a Σ3(112) grain boundary in Cu
functional: LDA (Quantum ESPRESSO, on a learned potential's structure)
grain boundary energy per unit area: 0.733 J/m^2

GB in Ru with boundary plane (10-13)
functional: LDA (VASP, on a learned potential's structure, mesh ang: 32)
grain boundary energy per unit area: 0.872 J/m^2

Σ = 11 (332) boundary in rhodium
functional: DFT-r2SCAN
grain boundary energy per unit area: 1.20 J/m^2
excess volume ΔV/A: 0.233 Å
RA: 0.3095 fΩ m²

Co Σ3(111) grain boundary
functional: PET-MAD (a learned potential)
grain boundary energy per unit area: 0.126 J/m^2
excess volume ΔV/A: -0.0353 Å

Mo Σ5(100) twist GB
functional: PET-MAD (a learned potential)
grain boundary energy per unit area: 2.10 J/m^2
excess volume ΔV/A: 0.124 Å

second atomic configuration of a Σ = 13 (320) boundary in iridium
functional: PET-MAD (a learned potential)
grain boundary energy per unit area: 1.74 J/m^2
excess volume ΔV/A: 0.422 Å